## hexagonal manganese selenide [P6₃/mmc]
revPBE results
remark: not the ground state
net magnetization: 1.97 μB per atom